compound, system, theory, remark, "C 1s binding energy (referenced to the vacuum level of the adsorbate-free surface, calibrated to one measured line) [eV]"
pristine α-Al2O3(0001), "C atom (bonded to H, C and 2 Co, and to Al of the surface) of intact adsorbed dicobalt hexacarbonyl tert-butylacetylene, surface coverage 0.73 nm⁻²", PBEsol ΔSCF on r2SCAN+rVV10 geometries, "its lab check passed, but had no case like this; a bond of the surface opens", 290.38